Simulation summary

AgNCO (Pm, monoclinic), ordering with Pm symmetry, 0% of pairs unlike / r2SCAN meta-GGA (remark: doubtful: it includes the strain energy of another functional's geometry) / energy per atom referenced to the P21/m atomic arrangement 252.9 meV per atom